According to r2SCAN, α-Ta$_{3}$P has an Im ε$_{inter}$ at ħω = 0.5 eV of 85, an Im ε$_{inter}$ at ħω = 0.75 eV of 59, an Im ε$_{inter}$ at ħω = 1 eV of 45, an Im ε$_{inter}$ at ħω = 1.25 eV of 35, an Im ε$_{inter}$ at ħω = 1.5 eV of 30 and an Im ε$_{inter}$ at ħω = 2 eV of 25.